{"compound": "BiInTe₂", "space_group": "R3̄m", "system": "(0001) slab", "method": "r2SCAN", "surface energy [J/m²]": 0.2}
{"compound": "Sn2TeSe", "space_group": "Pm", "system": "(110) surface", "method": "r2SCAN+rVV10", "surface energy [J/m²]": 0.3}
{"compound": "BaZn₂O₃", "space_group": "Immm", "system": "(011) slab", "method": "r2SCAN+rVV10", "surface energy [J/m²]": 1.0}
{"compound": "HfTi2Sn", "space_group": "Cmcm", "system": "(110) surface", "method": "r2SCAN", "surface energy [J/m²]": 1.5}
{"compound": "Sr₂Ho₃Se₆", "space_group": "C2/m", "system": "(001) slab", "method": "r2SCAN+rVV10", "surface energy [J/m²]": 0.8}
{"compound": "bismuth nickel manganese oxide", "space_group": "P2₁/c", "system": "(101̄) slab", "method": "r2SCAN+rVV10", "surface energy [J/m²]": 1.2}
{"compound": "PtBiSb", "space_group": "P213", "system": "(211) surface", "method": "r2SCAN", "surface energy [J/m²]": 0.9}
{"compound": "CaErTe2", "space_group": "R-3m", "system": "(10-14) surface", "method": "r2SCAN+rVV10", "surface energy [J/m²]": 0.6}
{"compound": "Zr₄Cu₃", "space_group": "I4/mmm", "system": "(103) slab", "method": "r2SCAN", "surface energy [J/m²]": 1.9}
{"compound": "ordered Mg₀.₅Hg₀.₂₅Zn₀.₂₅S", "space_group": "I4̄2m", "system": "(001) slab", "method": "r2SCAN", "surface energy [J/m²]": 0.7}
{"compound": "Heusler ScNi₂Al", "system": "(210) slab, without spin polarization", "method": "r2SCAN+rVV10", "surface energy [J/m²]": 2.2}
{"compound": "MgMnO3", "space_group": "R-3", "system": "(0001) surface", "method": "r2SCAN+U", "surface energy [J/m²]": 1.1}
{"compound": "Na₃TeF", "space_group": "Pm3̄m", "system": "(110) slab", "method": "r2SCAN", "remark": "may be polar", "surface energy [J/m²]": 1.1}
{"compound": "ThOs₂Si₂", "space_group": "I4/mmm", "system": "(001) slab", "method": "r2SCAN+rVV10", "surface energy [J/m²]": 2.0}
{"compound": "scandium disilicide", "space_group": "Cmmm", "system": "(010) slab", "method": "r2SCAN", "surface energy [J/m²]": 0.9}
{"compound": "Li₂BaPb₃", "space_group": "P6/mmm", "system": "(112̄1) slab", "method": "PBEsol", "surface energy [J/m²]": 0.5}
{"compound": "Y₅Ga₂O₂", "space_group": "Imma", "system": "(010) slab", "method": "r2SCAN", "surface energy [J/m²]": 1.0}
{"compound": "RbNaCrO₄", "space_group": "P31c", "system": "(101̄0) slab, without spin polarization", "method": "r2SCAN", "surface energy [J/m²]": 0.3}
{"compound": "Mg6Au", "space_group": "Cmcm", "system": "(100) surface", "method": "r2SCAN", "surface energy [J/m²]": 0.9}
{"compound": "C6O3N6", "space_group": "P21", "system": "(001) surface", "method": "r2SCAN+rVV10", "surface energy [J/m²]": 0.1}
{"compound": "AlCrO3", "space_group": "C2/c", "system": "(001) surface", "method": "r2SCAN+U", "surface energy [J/m²]": 1.7}
{"compound": "Re2N", "space_group": "P63/mmc", "system": "(0001) surface", "method": "PBEsol", "surface energy [J/m²]": 1.4}
{"compound": "V3Re", "space_group": "Fm-3m", "system": "(210) surface", "method": "r2SCAN", "surface energy [J/m²]": 3.3}
{"compound": "CoRu₆Si", "space_group": "P4/mmm", "system": "(001) slab", "method": "r2SCAN", "surface energy [J/m²]": 2.5}
{"compound": "AsTeSe₃", "space_group": "P2₁/m", "system": "(110) slab", "method": "r2SCAN+rVV10", "remark": "perhaps lowered by a distortion", "surface energy [J/m²]": 0.1}
{"compound": "Ba₂Rh₂Sn", "space_group": "C2/c", "system": "(201̄) slab", "method": "r2SCAN+rVV10", "surface energy [J/m²]": 0.8}
{"compound": "MgRhP", "space_group": "P213", "system": "(110) surface", "method": "r2SCAN", "remark": "perhaps lowered by a distortion", "surface energy [J/m²]": 0.8}
{"compound": "Cs₂AgYBr₆", "space_group": "I4/m", "system": "(001) slab", "method": "r2SCAN", "surface energy [J/m²]": 0.2}
{"compound": "HfZr₂C₂", "space_group": "Fddd", "system": "(013) slab", "method": "r2SCAN", "surface energy [J/m²]": 1.9}
{"compound": "Zr₅AuIn₂", "space_group": "P4/mmm", "system": "(101) slab", "method": "PBEsol", "surface energy [J/m²]": 1.8}
{"compound": "ordered Cd₀.₅Zn₀.₅Se₀.₅S₀.₅", "space_group": "R3m", "system": "(101̄4) slab", "method": "r2SCAN", "surface energy [J/m²]": 0.6}
{"compound": "CaSn₂O₃", "space_group": "Pnma", "system": "(010) slab", "method": "r2SCAN", "surface energy [J/m²]": 0.1}